Computed values

Formula; Case; Functional; Atomic charge of Ir in the first reactant from Hirshfeld population analysis [e]; Length of the reacting Ge–H bond in the second reactant [Å]; Ge–H Mayer bond order in the second reactant (reacting bond); Hirshfeld partial charge on the Ge atom of the second reactant [e]
gas-phase oxidative addition of GeH₄ to Ir(acac)(CO) to give IrH(GeH₃)(acac)(CO); acac: acetylacetonate; ωB97X-D3(BJ); 0.11; 1.53; 0.96; 0.24